Q: What does GGA-PBEsol give for PbSe$_2$Sn$_2$Te in P3m1?
A: The mean electron mass is 0.17 m_e.